- La2Pt3InSn4 (P-4m2): r2SCAN density of states at the Fermi energy 0.34 per eV per atom